First-principles data

At the PBEsol level, gallium incorporated on the aluminum sublattice in W₃AlC₂ (space group P6₃/mmc, no. 194) (16.7% Ga) shows an electronic density of states near the Fermi level (within about 0.4 eV) of 0.603 states/eV per atom.